Simulation summary

formula & symmetry & case & method & result \\
\hline
ordered HfAs₀.₅P₀.₅(101̄0) surface & R3̄m & 5.3 Å thin film & DFT-PBEsol & average nearest-neighbour interatomic distance 2.526 Å; separation of the film's two opposite outermost atomic planes 4.465 Å; shortest interatomic distance 2.385 Å \\
Al₃InAs₂Sb₂(112̄0) surface & R3m & 4.3 Å thin film & hybrid DFT (HSE06) & calculated E_gap 2.20 eV \\